compound	space group	system	theory	remark	energy of substitution [eV]
cubic Ba2 In1 O6 Ru1	Fm-3m	Cd dopant on an In site, 1-in-4 replacement	r2SCAN+rVV10	not the ground state	2.34
delta′-dititanium nitride	I4_1/amd	Na dopant on a Ti site, 1-in-20 replacement	PET-OMat-S (machine-learned potential)	-	3.41
orthorhombic Ag1 Ga1 Se1 Te1	I2_12_12_1	P dopant on a Te site, 1-in-8 replacement	PET-MAD-S 1.6+D3(BJ) (machine-learned potential)	-	0.56
trigonal Mg1 S3 Zn2	P31m	Br dopant on a S site (next to 4 Zn), 1-in-18 replacement	HSE	doubtful: it includes the strain energy of another functional's geometry	2.41
zinc-blende beryllium selenide	-	Fe dopant on a Be site, 1-in-27 replacement	GGA-PBEsol	-	2.27
TiCoNi6	P4/mmm	Cu substituting for Ni (site 2 of 2), 1 in 24	vdW-DF-C09	doubtful: it includes the strain energy of another functional's geometry	0.37
orthorhombic S1 Se2 Te1 Zn4	Amm2	Hg dopant on a Zn site (next to 2 Se and 2 Te), 1-in-16 replacement	r²SCAN	-	1.44
orthorhombic Ag3 Bi4 In1 Sr2	C222	Mg dopant on an Ag site (4-fold site), 1-in-9 replacement	HSE	-	-0.28